Simulation summary

low-density non-crystalline InGaZnO$_4$ (mass density 5.24 g/cm³), O atom (bonded to 3 In; to 3 In and 1 Zn without the defect; 1.99 Å from the defect) at interstitial H (charge -1; as a hydroxyl; nearest metals Zn at 2.5 Å, Ga at 2.5 Å, In at 2.6 Å, In at 2.7 Å and Zn at 3.0 Å) by HSE06 on r2SCAN geometries (remark: such values missed their lab check; a learned potential made the glass; metals trap two of the electrons, and in HSE06 such forms are almost never as stable as charge +1; includes a lasting rearrangement of the glass) → quadrupole coupling C_Q of ¹⁷O 3.13 MHz